At the r²SCAN+rVV10 level, W_2 cluster on TiN(111) with O at 100% of the next-layer N sites (lowest flat-lying form) (remark: an idealized termination) shows a minimum intra-cluster W-W bond length of 2.26 Å, a closest contact with a surface O atom of 1.96 Å, a Q_Bader of the cluster of 1.69 e, a net Hirshfeld spin moment of the cluster of 1.8 Bohr magnetons and an energy to detach the cluster from the support with its shape held frozen (positive if bound) of 4.53 eV.
At the r²SCAN+rVV10 level, W_2 on single-layer MoSe₂ (lowest heaped or upright form) shows a minimum intra-cluster W-W bond length of 2.20 Å, a closest contact with a surface Se atom of 2.54 Å, a Q_Bader of the cluster of 0.47 e, a net Hirshfeld spin moment of the cluster of 1.2 Bohr magnetons and an energy to detach the cluster from the support with its shape held frozen (positive if bound) of 1.92 eV.
According to r²SCAN+rVV10, a 6-atom W cluster on α-cristobalite SiO2(101) with 4.9 Si-CH3 per nm² (lowest heaped or upright form) has a minimum intra-cluster W-W bond length of 2.40 Å, a closest contact with a surface H atom of 2.18 Å, a Q_Bader of the cluster of 0.19 e, a net Hirshfeld spin moment of the cluster of 1.9 Bohr magnetons and an energy to detach the cluster from the support with its shape held frozen (positive if bound) of 1.80 eV.
According to r²SCAN+rVV10, W_3 on single-layer WSe₂ (lowest flat-lying form) has a minimum intra-cluster W-W bond length of 2.28 Å, a closest contact with a surface Se atom of 2.61 Å, a Q_Bader of the cluster of 0.58 e, a net Hirshfeld spin moment of the cluster of 1.5 Bohr magnetons and an energy to detach the cluster from the support with its shape held frozen (positive if bound) of 2.45 eV.